Calculated properties

We ran DFT-LDA on NaCN (sodium cyanide) (Cc, No. 9) (P = 0.5 GPa) and found that its calculated band-gap energy is 4.64 eV. When Hf2MoCd (P4/mmm, No. 123) is calculated with revTPSS, the calculated band-gap energy is 0.00 eV. When Pt2In3 (P-3m1) (-4.5% uniaxial strain along [0001], other dimensions held) is calculated with HSE06 hybrid DFT, the calculated band-gap energy is 0.00 eV. We ran r2SCAN meta-GGA on Hf4Fe3Ir (P4/mmm, No. 123) and found that its calculated band-gap energy is 0.00 eV.